Crystal	Symmetry	System	Functional	Result
stannite Cu2HgSiTe4	I-42m	under biaxial strain of -2.4% in the (001) plane	PBEsol	energy relative to the unstrained cell 6.582 meV/atom; mean in-plane stress, positive in tension -1.621 GPa
ZrS2	Fm-3m	-	LDA	density of states within about 0.2 eV of the Fermi level 0.216 states/eV per atom; mean Fermi velocity 3.110 10⁵ m/s
InGaO3	R-3	uniaxial strain ε = -1.6% along [1-100]	PBE	energy relative to the unstrained cell 2.099 meV/atom
WMoSe3Te	P3m1	uniaxial [1-100] strain of -4.5%, laterally clamped	HSE06@PBE	computed band gap 0.98 eV